Calculated properties

With r2SCAN+rVV10 with HSE06 band edges, we obtain for S vacancy in LaSbS2Br2 (P21/c) (site 4e at 0.16 0.07 0.81) (remark: further charges may be stable) a N_unpaired (q = +2) of 0.00, a N_unpaired (q = +1) of 1 and a N_unpaired (q = 0) of 0.00.